Relaxed structures from a DFT study of a Si vacancy near the interface of SiO2 on relaxed Si0.75Ge0.25(001)

They can include metastable forms and reference structures, such as a clean host or a free molecule. Learned potentials proposed many of the starting structures, and made any amorphous part.

A periodic cell (Ge24H4O72Si111), relaxed in HSE06:
211
Lattice="10.9898 0 0 0 10.9898 0 0.0872 0.6446 30.3031" pbc="T T T"
H 2.73 8.326 0.079
O 10.565 5.311 0.165
O 10.946 0.351 0.346
O 5.295 9.096 0.442
O 3.512 10.915 0.425
Ge 6.602 1.176 0.551
Ge 1.723 7.301 0.587
Si 4.696 4.708 0.74
Si 6.579 6.252 0.793
Si 9.887 10.181 0.812
Si 0.973 1.528 0.859
Si 9.494 4.367 0.936
Si 2.742 0.377 1.835
Si 5.769 8.221 1.755
Si 5.59 2.878 1.946
Si 2.875 5.678 1.925
Si 0.11 8.475 1.963
Si 8.208 0.185 2.062
Si 10.831 2.957 2.209
Si 8.203 5.634 2.33
Si 4.158 1.581 3.294
Si 1.457 4.302 3.3
Si 4.214 7.078 3.262
Si 6.956 9.643 3.297
Si 1.543 9.796 3.27
Si 9.698 7.123 3.366
Si 9.529 1.527 3.497
Si 6.918 4.107 3.499
Ge 5.514 11.069 4.63
Ge 0.06 0.103 4.688
Si 2.805 2.926 4.688
Ge 5.497 5.604 4.706
Ge 0.065 5.657 4.705
Si 2.865 8.417 4.672
Si 8.343 8.424 4.757
Si 8.275 2.862 4.912
Ge 1.444 1.527 6.09
Si 4.134 4.243 6.134
Si 9.69 4.267 6.147
Ge 1.485 7.038 6.104
Ge 6.957 6.993 6.091
Si 4.177 9.734 6.102
Ge 6.883 1.434 6.171
Si 9.692 9.748 6.157
Si 0.055 2.881 7.486
Si 5.504 2.867 7.499
Si 2.808 5.607 7.514
Si 8.32 5.618 7.496
Si 0.072 8.372 7.503
Si 5.553 8.372 7.46
Si 2.817 11.097 7.465
Si 8.319 11.09 7.535
Si 4.148 1.482 8.841
Si 1.44 4.197 8.847
Si 6.94 4.224 8.817
Si 4.197 7 8.83
Si 9.676 6.995 8.843
Si 1.476 9.712 8.846
Si 6.942 9.692 8.84
Si 9.673 1.526 8.858
Si 2.81 2.838 10.213
Si 8.313 2.911 10.208
Ge 11.011 5.545 10.208
Ge 5.556 5.591 10.217
Si 2.857 8.349 10.218
Si 8.317 8.358 10.2
Ge 0.06 11.078 10.21
Ge 5.53 11.064 10.207
Ge 6.933 1.524 11.572
Si 4.158 4.191 11.579
Ge 1.483 6.907 11.57
Ge 6.989 6.984 11.637
Si 4.21 9.667 11.649
Si 9.651 9.704 11.588
Ge 1.474 1.451 11.656
Si 9.627 4.231 11.671
Si 5.542 2.895 12.95
Si 0.041 8.274 12.86
Si 8.315 11.129 12.927
Si 11.01 2.828 12.969
Si 2.834 5.511 12.994
Si 5.593 8.321 13.034
Si 2.853 11 13.036
Si 8.313 5.623 13.103
Si 1.398 9.524 14.248
Si 4.233 1.48 14.302
Si 9.671 1.465 14.339
Si 1.419 4.107 14.334
Si 4.262 6.83 14.32
Si 7.036 9.743 14.319
Si 6.818 4.279 14.37
Si 9.756 7.047 14.42
Si 8.268 2.917 15.595
Si 2.816 8.142 15.601
Si 8.877 8.935 15.611
Ge 10.781 10.7 15.615
Si 2.635 2.567 15.676
Ge 5.652 11.111 15.712
Ge 0.114 5.543 15.773
Ge 5.654 5.726 15.948
Si 4.074 4.103 16.74
Ge 3.726 9.988 16.733
Si 1.807 0.526 16.867
Si 7.074 1.575 17.043
Ge 9.586 4.207 17.143
Si 1.772 6.616 17.131
O 2.797 5.242 17.772
Si 8.111 8.581 17.802
H 10.448 3.162 17.867
O 8.279 0.909 17.982
O 8.005 6.984 18.073
Si 5.324 2.659 18.194
H 3.908 9.621 18.2
O 6.63 9.123 18.316
O 1.811 0.613 18.546
O 4.378 1.374 18.629
O 1.222 7.231 18.575
O 9.124 9.501 18.746
Si 8.695 5.719 18.809
O 2.45 2.982 19.095
Si 2.307 4.53 19.233
Si 2.932 1.468 19.34
Si 8.706 11.005 19.254
O 0.767 4.886 19.465
O 5.714 3.388 19.593
O 9.821 6.515 19.686
Si 0.413 6.444 19.768
O 7.806 4.923 19.903
Si 6.443 9.536 19.877
O 9.876 0.71 20.138
O 7.364 10.838 20.17
O 4.911 9.836 20.291
O 3.113 5.068 20.484
Si 6.461 4.381 20.6
O 6.965 8.323 20.838
O 3.091 1.195 20.912
O 5.535 5.659 20.907
O 3.747 7.57 20.894
Si 4.046 6.053 21.33
O 0.899 6.833 21.251
Si 4.147 9.018 21.468
Si 10.301 11.43 21.683
O 2.812 9.788 21.907
O 0.866 0.657 22.019
O 6.719 3.564 21.97
O 9.978 9.882 21.959
Si 2.439 11.351 22.132
Si 6.727 8.231 22.44
O 9.446 1.367 22.678
O 5.224 8.823 22.687
Si 0.401 6.678 22.784
O 3.791 5.875 22.907
O 6.885 6.721 22.953
O 10.045 7.531 22.954
O 10.899 5.189 23.188
Si 9.453 8.995 23.184
O 7.842 9.086 23.225
Si 6.336 3.222 23.505
O 3.022 0.731 23.581
O 5.021 2.317 23.676
O 1.638 7.084 23.755
Si 9.044 1.92 24.137
O 7.511 2.35 24.143
Si 3.018 6.375 24.245
O 6.144 4.614 24.314
Si 7.038 5.961 24.369
O 9.946 3.193 24.488
Si 10.021 4.791 24.493
O 8.57 5.501 24.537
Si 3.998 1.496 24.617
O 10.009 9.433 24.606
O 3.918 7.401 25.105
O 2.735 5.09 25.159
O 9.216 0.826 25.298
O 3.09 2.535 25.439
O 6.5 6.982 25.51
O 4.716 11.523 25.719
O 10.796 5.24 25.825
Si 10.032 10.521 25.767
O 0.599 10.867 25.992
Si 3.17 3.944 26.195
Si 5.127 7.563 26.181
O 5.21 9.117 26.617
O 4.624 4.181 26.847
Si 4.488 10.521 26.995
O 9.391 9.902 27.116
O 2.893 10.312 27.153
Si 10.577 5.138 27.411
Si 1.433 10.931 27.371
O 2.199 3.929 27.459
O 4.88 6.688 27.519
O 1.446 1.469 27.827
O 9.088 5.649 27.779
O 10.747 3.609 27.963
Si 5.148 5.164 28.015
O 0.68 6.132 28.086
O 6.704 4.763 28.154
Si 1.221 2.978 28.293
O 5.012 11.071 28.446
Si 10.08 9.569 28.539
O 0.646 10.043 28.467
Si 7.954 5.442 28.902
O 10.123 8.018 28.923
Si 0.3 6.991 29.408
O 4.439 4.991 29.458
H 7.404 2.36 29.623
O 7.402 6.818 29.59
O 9.283 10.335 29.708
O 1.558 3.037 29.862
O 8.552 4.468 30.067
Si 5.056 11.19 30.091

A periodic cell (Ge24H4O72Si111), relaxed in HSE06:
211
Lattice="10.9898 0 0 0 10.9898 0 0.0872 0.6446 30.3031" pbc="T T T"
H 2.733 8.323 0.075
O 10.572 5.304 0.165
O 10.948 0.352 0.344
O 5.297 9.097 0.44
O 3.514 10.916 0.422
Ge 6.605 1.176 0.549
Ge 1.726 7.299 0.586
Si 4.699 4.706 0.739
Si 6.581 6.252 0.792
Si 9.889 10.18 0.811
Si 0.974 1.528 0.859
Si 9.496 4.365 0.934
Si 2.745 0.378 1.832
Si 5.771 8.221 1.752
Si 5.594 2.878 1.946
Si 2.878 5.677 1.924
Si 0.114 8.475 1.961
Si 8.211 0.185 2.061
Si 10.832 2.956 2.211
Si 8.206 5.634 2.327
Si 4.162 1.58 3.292
Si 1.46 4.302 3.298
Si 4.218 7.078 3.26
Si 6.96 9.643 3.295
Si 1.547 9.796 3.268
Si 9.703 7.122 3.364
Si 9.532 1.526 3.498
Si 6.923 4.107 3.498
Ge 5.518 11.069 4.629
Ge 0.065 0.102 4.688
Si 2.809 2.927 4.686
Ge 5.502 5.604 4.705
Ge 0.069 5.657 4.703
Si 2.869 8.418 4.67
Si 8.348 8.424 4.754
Si 8.279 2.862 4.912
Ge 1.449 1.527 6.089
Si 4.138 4.243 6.132
Si 9.695 4.267 6.145
Ge 1.489 7.038 6.102
Ge 6.963 6.994 6.088
Si 4.181 9.734 6.101
Ge 6.886 1.434 6.17
Si 9.696 9.747 6.156
Si 0.061 2.882 7.485
Si 5.509 2.867 7.497
Si 2.813 5.608 7.512
Si 8.325 5.619 7.493
Si 0.076 8.371 7.501
Si 5.559 8.373 7.457
Si 2.822 11.098 7.464
Si 8.324 11.089 7.533
Si 4.154 1.482 8.841
Si 1.446 4.198 8.847
Si 6.945 4.226 8.813
Si 4.204 7 8.825
Si 9.681 6.994 8.843
Si 1.48 9.713 8.843
Si 6.946 9.692 8.839
Si 9.678 1.525 8.854
Si 2.815 2.839 10.212
Si 8.32 2.914 10.2
Ge 11.017 5.546 10.211
Ge 5.561 5.592 10.214
Si 2.865 8.351 10.211
Si 8.32 8.357 10.198
Ge 0.064 11.077 10.208
Ge 5.538 11.065 10.209
Ge 6.944 1.528 11.568
Si 4.165 4.192 11.577
Ge 1.495 6.912 11.566
Ge 6.993 6.983 11.638
Si 4.213 9.667 11.648
Si 9.654 9.702 11.584
Ge 1.478 1.451 11.652
Si 9.632 4.227 11.669
Si 5.549 2.895 12.946
Si 0.05 8.275 12.853
Si 8.324 11.133 12.923
Si 11.013 2.823 12.969
Si 2.84 5.513 12.992
Si 5.595 8.321 13.034
Si 2.855 11.001 13.035
Si 8.319 5.618 13.1
Si 4.236 1.483 14.297
Si 1.426 4.104 14.327
Si 4.262 6.832 14.322
Si 1.389 9.538 14.255
Si 7.029 9.759 14.304
Si 9.696 1.445 14.352
Si 6.827 4.271 14.37
Si 9.781 7.029 14.404
Si 8.277 2.904 15.597
Si 2.811 8.144 15.603
Ge 8.912 8.955 15.631
Si 10.818 10.717 15.583
Si 2.636 2.563 15.668
Ge 5.647 11.112 15.708
Ge 0.123 5.532 15.769
Ge 5.657 5.72 15.948
Si 4.076 4.096 16.737
Ge 3.718 9.994 16.729
Si 1.79 0.523 16.841
Si 7.072 1.568 17.044
Ge 9.587 4.206 17.141
Si 1.773 6.613 17.131
O 2.797 5.241 17.772
Si 8.105 8.58 17.839
H 10.449 3.166 17.873
O 8.275 0.899 17.985
O 7.987 6.982 18.096
Si 5.318 2.649 18.196
H 3.899 9.634 18.198
O 6.621 9.13 18.332
O 1.788 0.619 18.521
O 4.366 1.366 18.624
O 1.218 7.228 18.573
Si 8.691 5.712 18.811
O 9.114 9.499 18.786
O 2.446 2.98 19.088
Si 2.306 4.528 19.231
Si 2.914 1.46 19.323
Si 8.694 11.011 19.271
O 0.767 4.884 19.467
O 5.712 3.373 19.598
O 9.818 6.509 19.686
Si 0.41 6.441 19.767
O 7.807 4.906 19.903
Si 6.43 9.547 19.892
O 9.863 0.722 20.151
O 7.346 10.854 20.181
O 4.898 9.84 20.303
O 3.113 5.064 20.482
Si 6.461 4.369 20.602
O 3.064 1.179 20.896
O 5.537 5.649 20.905
O 3.75 7.566 20.9
O 6.957 8.335 20.85
O 0.894 6.835 21.25
Si 4.048 6.046 21.33
Si 4.138 9.016 21.478
Si 10.289 11.429 21.693
O 2.798 9.779 21.914
O 0.853 0.652 22.032
O 6.72 3.558 21.975
O 9.962 9.879 21.954
Si 2.427 11.345 22.129
Si 6.718 8.235 22.451
O 9.433 1.358 22.694
O 5.216 8.827 22.698
Si 0.4 6.678 22.784
O 3.792 5.866 22.907
O 6.875 6.722 22.955
O 10.046 7.534 22.961
O 10.895 5.189 23.186
Si 9.449 8.995 23.187
O 7.837 9.082 23.24
Si 6.333 3.22 23.51
O 3.021 0.733 23.572
O 5.018 2.316 23.677
O 1.64 7.078 23.753
Si 9.038 1.921 24.151
O 7.506 2.352 24.158
Si 3.018 6.368 24.244
O 6.139 4.614 24.316
Si 7.034 5.96 24.37
O 9.944 3.194 24.49
Si 10.018 4.792 24.492
O 8.567 5.5 24.534
Si 3.994 1.492 24.614
O 10.011 9.446 24.602
O 3.918 7.395 25.104
O 2.735 5.084 25.158
O 9.212 0.832 25.317
O 3.088 2.529 25.44
O 6.5 6.98 25.514
O 4.712 11.516 25.714
O 10.794 5.243 25.823
Si 10.032 10.524 25.772
O 0.599 10.87 25.997
Si 3.17 3.939 26.196
Si 5.125 7.56 26.183
O 5.207 9.114 26.618
O 4.624 4.176 26.847
Si 4.487 10.519 26.994
O 9.393 9.892 27.116
O 2.892 10.312 27.156
Si 10.577 5.138 27.409
Si 1.433 10.931 27.376
O 2.199 3.927 27.459
O 4.876 6.683 27.519
O 1.446 1.467 27.834
O 9.088 5.649 27.778
O 10.747 3.61 27.961
Si 5.148 5.159 28.014
O 0.681 6.132 28.083
O 6.705 4.762 28.153
Si 1.22 2.979 28.295
O 5.014 11.072 28.443
Si 10.081 9.564 28.541
O 0.647 10.038 28.469
Si 7.954 5.441 28.901
O 10.123 8.014 28.93
Si 0.303 6.988 29.41
O 4.44 4.986 29.458
H 7.408 2.362 29.622
O 7.402 6.817 29.589
O 9.284 10.334 29.708
O 1.556 3.041 29.864
O 8.552 4.467 30.066
Si 5.058 11.191 30.088

A periodic cell (Ge24H4O72Si111, charge -1, net moment 1 μB), relaxed in HSE06:
211
Lattice="10.9898 0 0 0 10.9898 0 0.0872 0.6446 30.3031" pbc="T T T"
H 2.727 8.337 0.071
O 10.578 5.31 0.168
O 10.935 0.36 0.342
O 5.297 9.108 0.44
O 3.514 10.927 0.419
Ge 6.602 1.193 0.554
Ge 1.721 7.312 0.584
Si 4.696 4.718 0.738
Si 6.579 6.262 0.785
Si 9.88 10.187 0.813
Si 0.968 1.532 0.853
Si 9.499 4.375 0.939
Si 2.739 0.389 1.828
Si 5.768 8.231 1.753
Si 5.587 2.895 1.948
Si 2.874 5.692 1.922
Si 0.107 8.487 1.961
Si 8.205 0.199 2.062
Si 10.834 2.966 2.208
Si 8.202 5.648 2.322
Si 4.149 1.599 3.289
Si 1.452 4.322 3.299
Si 4.209 7.096 3.259
Si 6.948 9.661 3.296
Si 1.538 9.815 3.264
Si 9.69 7.142 3.362
Si 9.526 1.544 3.495
Si 6.915 4.128 3.496
Ge 5.505 0.101 4.626
Ge 0.057 0.123 4.686
Si 2.8 2.948 4.687
Ge 5.494 5.625 4.703
Ge 0.056 5.68 4.7
Si 2.857 8.442 4.665
Si 8.337 8.444 4.755
Si 8.27 2.884 4.907
Ge 1.434 1.554 6.088
Si 4.127 4.27 6.13
Si 9.679 4.294 6.142
Ge 6.947 7.018 6.09
Ge 1.468 7.073 6.096
Si 4.163 9.762 6.097
Ge 6.871 1.463 6.165
Si 9.683 9.773 6.153
Si 0.044 2.913 7.479
Si 5.496 2.896 7.499
Si 2.794 5.646 7.496
Si 8.309 5.644 7.496
Si 0.058 8.405 7.505
Si 5.539 8.402 7.451
Si 2.807 11.127 7.464
Si 8.309 11.12 7.525
Si 4.135 1.516 8.842
Si 9.657 1.561 8.847
Si 1.429 4.244 8.827
Si 6.929 4.255 8.822
Si 4.175 7.036 8.818
Si 9.657 7.027 8.844
Si 6.926 9.725 8.825
Si 1.461 9.752 8.849
Si 2.797 2.898 10.194
Si 8.306 2.94 10.211
Ge 5.527 5.626 10.204
Ge 11.003 5.581 10.203
Si 2.843 8.385 10.215
Si 8.285 8.391 10.193
Ge 0.046 11.131 10.208
Ge 5.522 11.093 10.201
Ge 1.449 1.545 11.636
Ge 6.917 1.554 11.571
Si 4.14 4.234 11.584
Ge 1.472 6.944 11.57
Ge 6.936 7.024 11.627
Si 4.194 9.708 11.646
Si 9.626 9.746 11.561
Si 9.624 4.268 11.668
Si 11.005 8.324 12.826
Si 5.53 2.934 12.948
Si 8.302 11.158 12.922
Si 11.011 2.903 13.013
Si 2.819 5.552 13.011
Si 2.841 11.102 12.976
Si 8.275 5.654 13.055
Si 5.546 8.345 13.059
Si 1.385 9.645 14.138
Si 4.207 1.537 14.302
Si 9.655 1.503 14.337
Si 9.706 7.073 14.349
Si 7.025 9.761 14.31
Si 1.435 4.179 14.406
Si 6.809 4.32 14.359
Si 4.215 6.849 14.38
Si 2.72 8.273 15.51
Si 8.248 2.937 15.598
Si 8.888 8.949 15.59
Ge 10.78 10.726 15.59
Si 2.675 2.638 15.744
Ge 5.644 11.143 15.676
Ge 0.069 5.664 15.769
Ge 5.66 5.73 15.954
Ge 3.708 10.035 16.682
Si 1.804 0.562 16.858
Si 4.171 4.095 16.909
Si 0.995 7.542 16.936
Si 7.114 1.526 17.051
Ge 9.607 4.225 17.11
H 10.537 3.197 17.774
Si 8.146 8.535 17.785
O 8.342 0.829 17.941
O 3.33 4.948 18.104
O 8.079 6.947 18.082
H 3.91 9.6 18.128
Si 5.378 2.546 18.211
O 6.653 9.059 18.293
O 1.782 0.565 18.537
O 4.314 1.35 18.623
O 1.031 7.543 18.603
Si 8.72 5.657 18.82
O 9.144 9.442 18.76
Si 8.72 10.948 19.243
Si 2.438 4.452 19.344
O 0.957 5.051 19.254
Si 2.888 1.408 19.375
O 2.272 2.879 19.371
O 5.744 3.231 19.65
Si 0.444 6.504 19.71
O 9.843 6.371 19.755
O 7.774 4.869 19.873
Si 6.449 9.465 19.85
O 9.872 0.664 20.146
O 7.353 10.787 20.132
O 4.91 9.72 20.271
Si 6.461 4.296 20.597
O 3.012 4.903 20.781
O 6.998 8.268 20.822
O 3.149 1.008 20.913
O 5.498 5.547 20.896
O 3.738 7.457 20.899
O 0.915 6.83 21.225
Si 4.037 5.954 21.4
Si 4.148 8.908 21.455
Si 10.318 11.386 21.682
O 0.891 0.557 22.018
O 6.772 3.53 21.993
O 2.827 9.665 21.963
O 9.945 9.854 21.973
Si 2.463 11.236 22.144
Si 6.74 8.153 22.415
O 9.505 1.358 22.683
Si 0.423 6.648 22.746
O 5.238 8.73 22.669
O 6.902 6.639 22.92
O 3.914 5.908 23.008
O 10.069 7.5 22.954
O 10.909 5.166 23.177
Si 9.447 8.946 23.189
O 7.835 9.004 23.235
Si 6.366 3.166 23.511
O 3.033 0.67 23.592
O 5.04 2.271 23.668
O 1.657 7.046 23.73
Si 9.077 1.899 24.136
O 7.527 2.27 24.147
O 6.187 4.546 24.345
Si 3.032 6.38 24.276
Si 7.04 5.92 24.358
O 9.936 3.197 24.5
Si 10.03 4.793 24.485
Si 4.006 1.462 24.604
O 8.584 5.511 24.556
O 9.988 9.39 24.617
O 2.74 5.087 25.18
O 3.865 7.43 25.179
O 9.283 0.816 25.305
O 3.11 2.522 25.418
O 6.466 6.958 25.472
O 4.721 11.506 25.727
O 10.81 5.241 25.819
Si 10.056 10.485 25.764
O 0.635 10.784 25.988
Si 3.182 3.925 26.189
Si 5.126 7.559 26.191
O 5.239 9.11 26.641
O 4.63 4.167 26.855
Si 4.508 10.513 27.008
O 9.403 9.895 27.122
O 2.915 10.299 27.192
O 2.206 3.896 27.45
Si 10.582 5.136 27.402
Si 1.444 10.9 27.377
O 4.909 6.679 27.532
O 1.415 1.448 27.801
O 9.093 5.647 27.776
O 10.746 3.606 27.953
Si 5.157 5.151 28.018
O 0.685 6.126 28.086
O 6.713 4.746 28.163
Si 1.213 2.959 28.277
O 5.035 11.084 28.45
Si 10.084 9.562 28.547
O 0.653 10.029 28.484
Si 7.96 5.44 28.901
O 10.121 8.009 28.927
Si 0.306 6.988 29.407
O 4.441 4.983 29.459
H 7.399 2.375 29.623
O 7.404 6.818 29.582
O 9.28 10.332 29.709
O 1.556 3.021 29.845
O 8.561 4.471 30.069
Si 5.063 11.204 30.094

A periodic cell (Ge24H4O72Si111, charge -2), relaxed in HSE06:
211
Lattice="10.9898 0 0 0 10.9898 0 0.0872 0.6446 30.3031" pbc="T T T"
H 2.724 8.332 0.065
O 10.575 5.305 0.165
O 10.936 0.362 0.335
O 5.294 9.106 0.433
O 3.511 10.927 0.413
Ge 6.6 1.192 0.553
Ge 1.721 7.311 0.588
Si 4.697 4.718 0.739
Si 6.579 6.264 0.787
Si 9.883 10.189 0.813
Si 0.97 1.532 0.854
Si 9.496 4.373 0.943
Si 2.739 0.387 1.828
Si 5.765 8.233 1.752
Si 5.586 2.893 1.949
Si 2.875 5.69 1.924
Si 0.106 8.488 1.962
Si 8.205 0.198 2.061
Si 10.833 2.965 2.208
Si 8.202 5.648 2.323
Si 4.148 1.597 3.289
Si 1.451 4.321 3.3
Si 4.209 7.096 3.259
Si 6.946 9.66 3.293
Si 1.538 9.815 3.264
Si 9.689 7.142 3.363
Si 9.524 1.543 3.495
Si 6.915 4.127 3.497
Ge 5.505 0.101 4.627
Ge 0.055 0.122 4.686
Si 2.799 2.947 4.687
Ge 5.493 5.624 4.704
Ge 0.055 5.679 4.702
Si 2.856 8.44 4.667
Si 8.334 8.444 4.754
Si 8.269 2.883 4.909
Ge 1.432 1.553 6.09
Si 4.125 4.269 6.131
Si 9.678 4.294 6.144
Ge 6.946 7.017 6.092
Ge 1.467 7.072 6.098
Si 4.162 9.761 6.097
Ge 6.87 1.463 6.168
Si 9.679 9.774 6.152
Si 0.043 2.914 7.482
Si 5.494 2.896 7.502
Si 2.794 5.644 7.499
Si 8.309 5.644 7.499
Si 0.054 8.407 7.503
Si 5.538 8.401 7.452
Si 2.805 11.125 7.465
Si 8.307 11.119 7.529
Si 4.132 1.514 8.843
Si 1.427 4.244 8.831
Si 6.928 4.254 8.824
Si 4.174 7.035 8.821
Si 9.657 7.03 8.845
Si 6.923 9.723 8.828
Si 1.456 9.751 8.848
Si 9.656 1.562 8.85
Si 2.795 2.894 10.197
Si 8.305 2.94 10.215
Ge 5.528 5.627 10.209
Ge 11.004 5.587 10.205
Si 2.836 8.384 10.214
Si 8.283 8.391 10.197
Ge 0.045 11.133 10.211
Ge 5.519 11.091 10.205
Ge 1.445 1.545 11.646
Ge 6.92 1.547 11.575
Si 4.139 4.232 11.583
Ge 1.475 6.943 11.58
Ge 6.934 7.028 11.636
Si 4.184 9.705 11.647
Si 9.622 9.751 11.564
Si 9.625 4.274 11.668
Si 11.004 8.332 12.825
Si 5.53 2.93 12.947
Si 8.297 11.155 12.937
Si 11.011 2.915 13.016
Si 2.825 5.543 13.018
Si 2.832 11.093 12.984
Si 8.286 5.665 13.06
Si 5.533 8.347 13.064
Si 1.397 9.621 14.156
Si 4.206 1.531 14.304
Si 9.663 1.508 14.339
Si 7.021 9.744 14.323
Si 1.423 4.192 14.421
Si 6.817 4.318 14.35
Si 4.197 6.865 14.389
Si 9.73 7.071 14.356
Si 8.265 2.95 15.594
Si 2.633 8.181 15.56
Si 8.919 8.951 15.597
Ge 10.774 10.706 15.594
Si 2.663 2.629 15.734
Ge 5.631 11.125 15.678
Ge 0.164 5.763 15.809
Ge 5.659 5.729 15.933
Ge 3.682 9.978 16.647
Si 1.799 0.532 16.845
Si 4.173 4.088 16.886
Si 7.118 1.529 17.035
Si 0.749 7.824 17.002
Ge 9.647 4.271 17.065
H 10.545 3.224 17.748
Si 8.185 8.543 17.787
O 8.341 0.841 17.946
O 3.357 4.932 18.104
O 8.086 6.962 18.112
H 3.906 9.607 18.111
Si 5.382 2.547 18.189
O 6.68 9.073 18.285
O 1.783 0.562 18.529
O 4.316 1.357 18.616
O 1.026 7.602 18.67
Si 8.743 5.656 18.81
O 9.155 9.459 18.787
O 0.975 5.071 19.247
Si 8.719 10.963 19.246
Si 2.445 4.454 19.33
Si 2.885 1.412 19.355
O 2.262 2.881 19.373
O 5.732 3.242 19.635
Si 0.453 6.522 19.71
O 9.852 6.348 19.78
Si 6.462 9.472 19.837
O 7.781 4.861 19.857
O 7.354 10.798 20.143
O 9.867 0.682 20.16
O 4.921 9.719 20.264
Si 6.467 4.298 20.575
O 3.026 4.892 20.775
O 7.006 8.274 20.817
O 3.149 1.009 20.9
O 5.512 5.549 20.908
O 3.745 7.454 20.892
O 0.922 6.808 21.245
Si 4.042 5.95 21.389
Si 4.156 8.906 21.439
Si 10.324 11.385 21.683
O 0.896 0.554 22.023
O 6.775 3.523 21.976
O 2.836 9.663 21.957
O 9.955 9.852 21.978
Si 2.47 11.234 22.127
Si 6.743 8.158 22.405
O 9.519 1.351 22.702
O 5.24 8.727 22.663
Si 0.416 6.636 22.752
O 6.914 6.646 22.921
O 3.909 5.914 23.002
O 10.064 7.493 22.969
O 10.897 5.155 23.188
Si 9.447 8.943 23.186
O 7.836 9.009 23.234
Si 6.367 3.166 23.489
O 3.038 0.665 23.582
O 5.041 2.272 23.661
O 1.642 7.032 23.752
Si 9.072 1.895 24.144
O 7.524 2.271 24.139
O 6.183 4.545 24.328
Si 3.028 6.374 24.27
Si 7.036 5.919 24.351
O 9.927 3.191 24.526
Si 10.022 4.788 24.496
Si 4.01 1.456 24.593
O 8.576 5.505 24.574
O 9.981 9.391 24.619
O 2.751 5.076 25.176
O 3.856 7.425 25.181
O 9.262 0.814 25.319
O 3.116 2.51 25.421
O 6.458 6.95 25.472
O 4.726 11.498 25.718
O 10.809 5.24 25.826
Si 10.046 10.484 25.764
O 0.624 10.791 25.988
Si 3.187 3.915 26.186
Si 5.119 7.553 26.187
O 5.233 9.104 26.642
O 4.633 4.157 26.858
Si 4.506 10.511 27
O 9.4 9.888 27.125
O 2.911 10.302 27.18
O 2.207 3.891 27.445
Si 10.584 5.136 27.407
Si 1.441 10.902 27.371
O 4.902 6.674 27.531
O 1.413 1.447 27.804
O 9.095 5.647 27.782
O 10.748 3.607 27.96
Si 5.157 5.147 28.018
O 0.688 6.126 28.089
O 6.714 4.748 28.162
Si 1.216 2.958 28.279
O 5.03 11.082 28.443
Si 10.086 9.56 28.548
O 0.655 10.026 28.479
Si 7.96 5.44 28.904
O 10.123 8.008 28.929
Si 0.308 6.987 29.411
O 4.442 4.979 29.459
H 7.391 2.373 29.616
O 7.403 6.819 29.581
O 9.283 10.333 29.708
O 1.562 3.02 29.845
O 8.557 4.47 30.07
Si 5.06 11.203 30.09
